Computed values

beta-silicon carbide, Y-on-Si substitution (Y_{Si}), defects of charge -1 at 1 × 10²⁰ cm⁻³, no scattering by free electrons or holes by HSE06 (partly with r²SCAN force constants) + T-matrix and Boltzmann transport (remark: the same calculation in r2SCAN missed its lab check on dopants that give free carriers; from a small supercell, whose images affect the defect strongly) -> avg. phonon-defect scattering rate (ΔM only, f = 2 THz) 0.37 ns⁻¹, avg. phonon-defect scattering rate (ΔM only, f = 3 THz) 2.5 ns⁻¹, avg. phonon-defect scattering rate (ΔM only, f = 4 THz) 13 ns⁻¹, avg. phonon-defect scattering rate (ΔM only, f = 6 THz) 260 ns⁻¹, avg. phonon-defect scattering rate (ΔM only, f = 8 THz) 100 ns⁻¹, avg. phonon-defect scattering rate (ΔM only, f = 12 THz) 55 ns⁻¹
germanium, substitutional Pd atom (Pd_{Ge}), neutral, defect concentration 1 × 10²⁰ cm⁻³ by PBEsol (partly with r²SCAN force constants) + T-matrix and Boltzmann transport (remark: the same calculation in r2SCAN missed its lab check; the change in the bonds probably reaches beyond the atoms calculated; rough, as its electronic state depends on the k-points; the host's gap nearly or wholly closes in this functional; rough, as an atom is too loosely held to be harmonic; the force constants are rough) -> avg. phonon-defect scattering rate (ΔM only, f = 0.5 THz) 0.0031 ns⁻¹, avg. phonon-defect scattering rate (ΔM only, f = 1 THz) 0.065 ns⁻¹, avg. phonon-defect scattering rate (ΔM only, f = 1.5 THz) 0.77 ns⁻¹, avg. phonon-defect scattering rate (ΔM only, f = 2 THz) 6.1 ns⁻¹, avg. phonon-defect scattering rate (ΔM only, f = 3 THz) 4.8 ns⁻¹, avg. phonon-defect scattering rate (ΔM only, f = 4 THz) 1.6 ns⁻¹
cubic BAs, Cu incorporated on the B sublattice, charge -2, no free-carrier scattering, 1e20 defects/cm³ by HSE06 (partly with r²SCAN force constants) + T-matrix and Boltzmann transport (remark: the same calculation in r2SCAN missed its lab check on dopants that give free carriers) -> avg. phonon-defect scattering rate (ΔM only, f = 1.5 THz) 0.12 ns⁻¹, avg. phonon-defect scattering rate (ΔM only, f = 2 THz) 0.43 ns⁻¹, avg. phonon-defect scattering rate (ΔM only, f = 3 THz) 3.4 ns⁻¹, avg. phonon-defect scattering rate (ΔM only, f = 4 THz) 25 ns⁻¹, avg. phonon-defect scattering rate (ΔM only, f = 6 THz) 21 ns⁻¹, avg. phonon-defect scattering rate (ΔM only, f = 8 THz) 10 ns⁻¹
rutile tin dioxide, Zn-on-Sn substitution (Zn_{Sn}), defects of charge -2 at 1 × 10²⁰ cm⁻³, no scattering by free electrons or holes by r²SCAN + T-matrix and Boltzmann transport (remark: this method missed its lab check on dopants that give free carriers; the change in the bonds probably reaches beyond the atoms calculated) -> avg. phonon-defect scattering rate (ΔM only, f = 1.5 THz) 0.16 ns⁻¹, avg. phonon-defect scattering rate (ΔM only, f = 2 THz) 0.54 ns⁻¹, avg. phonon-defect scattering rate (ΔM only, f = 3 THz) 3.6 ns⁻¹, avg. phonon-defect scattering rate (ΔM only, f = 4 THz) 19 ns⁻¹, avg. phonon-defect scattering rate (ΔM only, f = 6 THz) 34 ns⁻¹, avg. phonon-defect scattering rate (ΔM only, f = 8 THz) 28 ns⁻¹
gallium arsenide, O-on-As substitution (O_{As}), defects of charge +1 at 1 × 10²⁰ cm⁻³, no scattering by free electrons or holes by PBEsol (partly with r²SCAN force constants) + T-matrix and Boltzmann transport (remark: the same calculation in r2SCAN missed its lab check on dopants that give free carriers) -> avg. phonon-defect scattering rate (ΔM only, f = 0.5 THz) 0.0093 ns⁻¹, avg. phonon-defect scattering rate (ΔM only, f = 1 THz) 0.16 ns⁻¹, avg. phonon-defect scattering rate (ΔM only, f = 1.5 THz) 1.1 ns⁻¹, avg. phonon-defect scattering rate (ΔM only, f = 2 THz) 5.6 ns⁻¹, avg. phonon-defect scattering rate (ΔM only, f = 3 THz) 23 ns⁻¹, avg. phonon-defect scattering rate (ΔM only, f = 4 THz) 6.6 ns⁻¹
indium arsenide, Si-on-As substitution (Si_{As}), defects of charge -1 at 1 × 10²⁰ cm⁻³, no scattering by free electrons or holes by PBEsol (partly with r²SCAN force constants) + T-matrix and Boltzmann transport (remark: the same calculation in r2SCAN missed its lab check on dopants that give free carriers; the host's gap nearly or wholly closes in this functional) -> avg. phonon-defect scattering rate (ΔM only, f = 0.5 THz) 0.012 ns⁻¹, avg. phonon-defect scattering rate (ΔM only, f = 1 THz) 0.30 ns⁻¹, avg. phonon-defect scattering rate (ΔM only, f = 1.5 THz) 4.6 ns⁻¹, avg. phonon-defect scattering rate (ΔM only, f = 2 THz) 4.9 ns⁻¹
diamond cubic Si [Fd-3m], Tl on Si's site, charge -1, no free-carrier scattering, 1e20 defects/cm³ by PBEsol (partly with r²SCAN force constants) + T-matrix and Boltzmann transport (remark: the same calculation in r2SCAN missed its lab check on dopants that give free carriers) -> avg. phonon-defect scattering rate (ΔM only, f = 1 THz) 1.9 ns⁻¹, avg. phonon-defect scattering rate (ΔM only, f = 1.5 THz) 23 ns⁻¹, avg. phonon-defect scattering rate (ΔM only, f = 2 THz) 460 ns⁻¹, avg. phonon-defect scattering rate (ΔM only, f = 3 THz) 72 ns⁻¹, avg. phonon-defect scattering rate (ΔM only, f = 4 THz) 49 ns⁻¹, avg. phonon-defect scattering rate (ΔM only, f = 6 THz) 60 ns⁻¹
β-silicon nitride, Ge-on-Si substitution (Ge_{Si}), neutral, defect concentration 1 × 10²⁰ cm⁻³ by r²SCAN + T-matrix and Boltzmann transport (remark: this method missed its lab check; this method makes the pure crystal's conductivity far too high) -> avg. phonon-defect scattering rate (ΔM only, f = 2 THz) 0.37 ns⁻¹, avg. phonon-defect scattering rate (ΔM only, f = 3 THz) 3.0 ns⁻¹, avg. phonon-defect scattering rate (ΔM only, f = 4 THz) 9.1 ns⁻¹, avg. phonon-defect scattering rate (ΔM only, f = 6 THz) 86 ns⁻¹, avg. phonon-defect scattering rate (ΔM only, f = 8 THz) 76 ns⁻¹, avg. phonon-defect scattering rate (ΔM only, f = 12 THz) 50 ns⁻¹
MgO [Fm-3m], V on Mg's site, neutral, 3 unpaired electrons, 1e20 defects/cm³ by r²SCAN + T-matrix and Boltzmann transport (remark: this method missed its lab check; leaves out scattering by the defect's spin or reorientation) -> avg. phonon-defect scattering rate (ΔM only, f = 2 THz) 0.12 ns⁻¹, avg. phonon-defect scattering rate (ΔM only, f = 3 THz) 0.80 ns⁻¹, avg. phonon-defect scattering rate (ΔM only, f = 4 THz) 3.8 ns⁻¹, avg. phonon-defect scattering rate (ΔM only, f = 6 THz) 77 ns⁻¹, avg. phonon-defect scattering rate (ΔM only, f = 8 THz) 47 ns⁻¹, avg. phonon-defect scattering rate (ΔM only, f = 12 THz) 16 ns⁻¹
carbon [Fd-3m, No. 227], substitutional Nb atom (Nb_{C}), charge state -1, 2 unpaired electrons, free-carrier scattering neglected, defect concentration 1 × 10²⁰ cm⁻³ by PBEsol (partly with r²SCAN force constants) + T-matrix and Boltzmann transport (remark: the same calculation in r2SCAN missed its lab check on dopants that give free carriers; leaves out scattering by the defect's spin or reorientation; from a small supercell, whose images affect the defect strongly) -> avg. phonon-defect scattering rate (ΔM only, f = 4 THz) 3.3 ns⁻¹, avg. phonon-defect scattering rate (ΔM only, f = 6 THz) 39 ns⁻¹, avg. phonon-defect scattering rate (ΔM only, f = 8 THz) 580 ns⁻¹, avg. phonon-defect scattering rate (ΔM only, f = 12 THz) 130 ns⁻¹, avg. phonon-defect scattering rate (ΔM only, f = 16 THz) 64 ns⁻¹, avg. phonon-defect scattering rate (ΔM only, f = 24 THz) 79 ns⁻¹
zinc-blende GaP [F-43m], Sn on Ga's site, charge +1, no free-carrier scattering, 1e20 defects/cm³ by PBEsol (partly with r²SCAN force constants) + T-matrix and Boltzmann transport (remark: the same calculation in r2SCAN missed its lab check on dopants that give free carriers) -> avg. phonon-defect scattering rate (ΔM only, f = 0.5 THz) 0.0057 ns⁻¹, avg. phonon-defect scattering rate (ΔM only, f = 1 THz) 0.12 ns⁻¹, avg. phonon-defect scattering rate (ΔM only, f = 1.5 THz) 1.0 ns⁻¹, avg. phonon-defect scattering rate (ΔM only, f = 2 THz) 10 ns⁻¹, avg. phonon-defect scattering rate (ΔM only, f = 3 THz) 21 ns⁻¹
alpha-Ga2O3 [R-3c], As on Ga's site, charge +2, no free-carrier scattering, 1e20 defects/cm³ by PBEsol (partly with r²SCAN force constants) + T-matrix and Boltzmann transport (remark: the same calculation in r2SCAN missed its lab check on dopants that give free carriers) -> avg. phonon-defect scattering rate (ΔM only, f = 1.5 THz) 0.0017 ns⁻¹, avg. phonon-defect scattering rate (ΔM only, f = 2 THz) 0.0060 ns⁻¹, avg. phonon-defect scattering rate (ΔM only, f = 3 THz) 0.052 ns⁻¹, avg. phonon-defect scattering rate (ΔM only, f = 4 THz) 0.41 ns⁻¹, avg. phonon-defect scattering rate (ΔM only, f = 6 THz) 0.54 ns⁻¹, avg. phonon-defect scattering rate (ΔM only, f = 8 THz) 0.64 ns⁻¹
α-Al2O3 [R-3c], Na on Al's site, charge -2, no free-carrier scattering, 1e20 defects/cm³ by PBEsol (partly with r²SCAN force constants) + T-matrix and Boltzmann transport (remark: the same calculation in r2SCAN missed its lab check on dopants that give free carriers) -> avg. phonon-defect scattering rate (ΔM only, f = 2 THz) 0.0018 ns⁻¹, avg. phonon-defect scattering rate (ΔM only, f = 3 THz) 0.0095 ns⁻¹, avg. phonon-defect scattering rate (ΔM only, f = 4 THz) 0.033 ns⁻¹, avg. phonon-defect scattering rate (ΔM only, f = 6 THz) 0.26 ns⁻¹, avg. phonon-defect scattering rate (ΔM only, f = 8 THz) 1.5 ns⁻¹, avg. phonon-defect scattering rate (ΔM only, f = 12 THz) 2.8 ns⁻¹
c-BN, Cu incorporated on the B sublattice, charge -2, no free-carrier scattering, 1e20 defects/cm³ by r²SCAN + T-matrix and Boltzmann transport (remark: this method missed its lab check on dopants that give free carriers) -> avg. phonon-defect scattering rate (ΔM only, f = 3 THz) 0.49 ns⁻¹, avg. phonon-defect scattering rate (ΔM only, f = 4 THz) 1.9 ns⁻¹, avg. phonon-defect scattering rate (ΔM only, f = 6 THz) 20 ns⁻¹, avg. phonon-defect scattering rate (ΔM only, f = 8 THz) 240 ns⁻¹, avg. phonon-defect scattering rate (ΔM only, f = 12 THz) 130 ns⁻¹, avg. phonon-defect scattering rate (ΔM only, f = 16 THz) 66 ns⁻¹
indium gallium zinc oxide [R3m, No. 160], Fe-on-Ga substitution (Fe_{Ga}), ordered configuration, +1 charge state, 4 unpaired spins, carrier scattering excluded, defect density 1e20 cm⁻³ by r²SCAN + T-matrix and Boltzmann transport (remark: this method missed its lab check on dopants that give free carriers; leaves out scattering by the defect's spin or reorientation; the change in the bonds probably reaches beyond the atoms calculated; the real, disordered material conducts heat much less well) -> avg. phonon-defect scattering rate (ΔM only, f = 0.5 THz) 0.00022 ns⁻¹, avg. phonon-defect scattering rate (ΔM only, f = 1 THz) 0.0035 ns⁻¹, avg. phonon-defect scattering rate (ΔM only, f = 1.5 THz) 0.018 ns⁻¹, avg. phonon-defect scattering rate (ΔM only, f = 2 THz) 0.055 ns⁻¹, avg. phonon-defect scattering rate (ΔM only, f = 3 THz) 0.11 ns⁻¹, avg. phonon-defect scattering rate (ΔM only, f = 4 THz) 0.56 ns⁻¹
gallium nitride, Fe-on-Ga substitution (Fe_{Ga}), charge state 0, 5 unpaired spins, defect concentration 1e20 cm⁻³ by r²SCAN + T-matrix and Boltzmann transport (remark: this method missed its lab check; leaves out scattering by the defect's spin or reorientation) -> avg. phonon-defect scattering rate (ΔM only, f = 1 THz) 0.0018 ns⁻¹, avg. phonon-defect scattering rate (ΔM only, f = 1.5 THz) 0.0092 ns⁻¹, avg. phonon-defect scattering rate (ΔM only, f = 2 THz) 0.030 ns⁻¹, avg. phonon-defect scattering rate (ΔM only, f = 3 THz) 0.18 ns⁻¹, avg. phonon-defect scattering rate (ΔM only, f = 4 THz) 0.87 ns⁻¹, avg. phonon-defect scattering rate (ΔM only, f = 6 THz) 6.2 ns⁻¹
monoclinic hafnia [P21/c, No. 14], C-on-O substitution (C_{O}), threefold-coordinated O site, charge state +4, C relaxed off-site into an interstitial–vacancy-like configuration, free-carrier scattering neglected, defect concentration 1×10²⁰ cm⁻³ by HSE06 (partly with r²SCAN force constants) + T-matrix and Boltzmann transport (remark: the same calculation in r2SCAN missed its lab check on dopants that give free carriers; the host's anharmonic force constants fit less well than usual) -> avg. phonon-defect scattering rate (ΔM only, f = 1.5 THz) 0.00057 ns⁻¹, avg. phonon-defect scattering rate (ΔM only, f = 2 THz) 0.0017 ns⁻¹, avg. phonon-defect scattering rate (ΔM only, f = 3 THz) 0.0084 ns⁻¹, avg. phonon-defect scattering rate (ΔM only, f = 4 THz) 0.054 ns⁻¹, avg. phonon-defect scattering rate (ΔM only, f = 6 THz) 0.97 ns⁻¹, avg. phonon-defect scattering rate (ΔM only, f = 8 THz) 14 ns⁻¹
indium nitride, P-on-In substitution (P_{In}), defects of charge +2 at 1 × 10²⁰ cm⁻³, no scattering by free electrons or holes by PBEsol (partly with r²SCAN force constants) + T-matrix and Boltzmann transport (remark: the same calculation in r2SCAN missed its lab check on dopants that give free carriers; the host's gap nearly or wholly closes in this functional) -> avg. phonon-defect scattering rate (ΔM only, f = 0.5 THz) 0.011 ns⁻¹, avg. phonon-defect scattering rate (ΔM only, f = 1 THz) 0.17 ns⁻¹, avg. phonon-defect scattering rate (ΔM only, f = 1.5 THz) 0.79 ns⁻¹, avg. phonon-defect scattering rate (ΔM only, f = 2 THz) 2.4 ns⁻¹, avg. phonon-defect scattering rate (ΔM only, f = 3 THz) 20 ns⁻¹, avg. phonon-defect scattering rate (ΔM only, f = 4 THz) 49 ns⁻¹
bixbyite In2O3 [Ia-3], P on In's site, C2-symmetric In site, charge +2, no free-carrier scattering, 1e20 defects/cm³ by PBEsol (partly with r²SCAN force constants) + T-matrix and Boltzmann transport (remark: the same calculation in r2SCAN missed its lab check on dopants that give free carriers) -> avg. phonon-defect scattering rate (ΔM only, f = 0.5 THz) 0.0089 ns⁻¹, avg. phonon-defect scattering rate (ΔM only, f = 1 THz) 0.13 ns⁻¹, avg. phonon-defect scattering rate (ΔM only, f = 1.5 THz) 0.63 ns⁻¹, avg. phonon-defect scattering rate (ΔM only, f = 2 THz) 1.9 ns⁻¹, avg. phonon-defect scattering rate (ΔM only, f = 3 THz) 8.8 ns⁻¹, avg. phonon-defect scattering rate (ΔM only, f = 4 THz) 30 ns⁻¹
aluminum nitride, P-on-Al substitution (P_{Al}), neutral, defect concentration 1 × 10²⁰ cm⁻³ by HSE06 (partly with r²SCAN force constants) + T-matrix and Boltzmann transport (remark: the same calculation in r2SCAN missed its lab check) -> avg. phonon-defect scattering rate (ΔM only, f = 2 THz) 0.0026 ns⁻¹, avg. phonon-defect scattering rate (ΔM only, f = 3 THz) 0.014 ns⁻¹, avg. phonon-defect scattering rate (ΔM only, f = 4 THz) 0.049 ns⁻¹, avg. phonon-defect scattering rate (ΔM only, f = 6 THz) 0.38 ns⁻¹, avg. phonon-defect scattering rate (ΔM only, f = 8 THz) 2.4 ns⁻¹, avg. phonon-defect scattering rate (ΔM only, f = 12 THz) 2.9 ns⁻¹
zinc-blende AlAs [F-43m], Zn on Al's site, charge -1, no free-carrier scattering, 1e20 defects/cm³ by PBEsol (partly with r²SCAN force constants) + T-matrix and Boltzmann transport (remark: the same calculation in r2SCAN missed its lab check on dopants that give free carriers) -> avg. phonon-defect scattering rate (ΔM only, f = 0.5 THz) 0.0054 ns⁻¹, avg. phonon-defect scattering rate (ΔM only, f = 1 THz) 0.11 ns⁻¹, avg. phonon-defect scattering rate (ΔM only, f = 1.5 THz) 0.91 ns⁻¹, avg. phonon-defect scattering rate (ΔM only, f = 2 THz) 8.0 ns⁻¹, avg. phonon-defect scattering rate (ΔM only, f = 3 THz) 13 ns⁻¹, avg. phonon-defect scattering rate (ΔM only, f = 4 THz) 10 ns⁻¹
zinc oxide, Sn-on-Zn substitution (Sn_{Zn}), defects of charge +2 at 1 × 10²⁰ cm⁻³, no scattering by free electrons or holes by PBEsol (partly with r²SCAN force constants) + T-matrix and Boltzmann transport (remark: the same calculation in r2SCAN missed its lab check on dopants that give free carriers; the change in the bonds probably reaches beyond the atoms calculated) -> avg. phonon-defect scattering rate (ΔM only, f = 1.5 THz) 1.0 ns⁻¹, avg. phonon-defect scattering rate (ΔM only, f = 2 THz) 5.9 ns⁻¹, avg. phonon-defect scattering rate (ΔM only, f = 3 THz) 20 ns⁻¹, avg. phonon-defect scattering rate (ΔM only, f = 4 THz) 14 ns⁻¹
monoclinic zirconium dioxide, Zn-on-Zr substitution (Zn_{Zr}), defects of charge -2 at 1 × 10²⁰ cm⁻³, no scattering by free electrons or holes by HSE06 (partly with r²SCAN force constants) + T-matrix and Boltzmann transport (remark: the same calculation in r2SCAN missed its lab check on dopants that give free carriers; the host's anharmonic force constants fit less well than usual) -> avg. phonon-defect scattering rate (ΔM only, f = 1.5 THz) 0.038 ns⁻¹, avg. phonon-defect scattering rate (ΔM only, f = 2 THz) 0.12 ns⁻¹, avg. phonon-defect scattering rate (ΔM only, f = 3 THz) 0.83 ns⁻¹, avg. phonon-defect scattering rate (ΔM only, f = 4 THz) 3.2 ns⁻¹, avg. phonon-defect scattering rate (ΔM only, f = 6 THz) 12 ns⁻¹, avg. phonon-defect scattering rate (ΔM only, f = 8 THz) 12 ns⁻¹
aluminum antimonide, Zn-on-Al substitution (Zn_{Al}), defects of charge -1 at 1 × 10²⁰ cm⁻³, no scattering by free electrons or holes by r²SCAN + T-matrix and Boltzmann transport (remark: this method missed its lab check on dopants that give free carriers) -> avg. phonon-defect scattering rate (ΔM only, f = 0.5 THz) 0.0070 ns⁻¹, avg. phonon-defect scattering rate (ΔM only, f = 1 THz) 0.16 ns⁻¹, avg. phonon-defect scattering rate (ΔM only, f = 1.5 THz) 2.2 ns⁻¹, avg. phonon-defect scattering rate (ΔM only, f = 2 THz) 8.7 ns⁻¹, avg. phonon-defect scattering rate (ΔM only, f = 3 THz) 5.4 ns⁻¹
indium phosphide, Pb-on-In substitution (Pb_{In}), defects of charge +1 at 1 × 10²⁰ cm⁻³, no scattering by free electrons or holes by HSE06 (partly with r²SCAN force constants) + T-matrix and Boltzmann transport (remark: the same calculation in r2SCAN missed its lab check on dopants that give free carriers) -> avg. phonon-defect scattering rate (ΔM only, f = 0.5 THz) 0.033 ns⁻¹, avg. phonon-defect scattering rate (ΔM only, f = 1 THz) 0.99 ns⁻¹, avg. phonon-defect scattering rate (ΔM only, f = 1.5 THz) 25 ns⁻¹, avg. phonon-defect scattering rate (ΔM only, f = 2 THz) 30 ns⁻¹, avg. phonon-defect scattering rate (ΔM only, f = 3 THz) 16 ns⁻¹
zinc-blende aluminum phosphide [F-43m, No. 216], Sn-on-Al substitution (Sn_{Al}), defects of charge +1 at 1 × 10²⁰ cm⁻³, no scattering by free electrons or holes by PBEsol (partly with r²SCAN force constants) + T-matrix and Boltzmann transport (remark: the same calculation in r2SCAN missed its lab check on dopants that give free carriers) -> avg. phonon-defect scattering rate (ΔM only, f = 1 THz) 0.63 ns⁻¹, avg. phonon-defect scattering rate (ΔM only, f = 1.5 THz) 5.5 ns⁻¹, avg. phonon-defect scattering rate (ΔM only, f = 2 THz) 50 ns⁻¹, avg. phonon-defect scattering rate (ΔM only, f = 3 THz) 110 ns⁻¹, avg. phonon-defect scattering rate (ΔM only, f = 4 THz) 48 ns⁻¹, avg. phonon-defect scattering rate (ΔM only, f = 6 THz) 39 ns⁻¹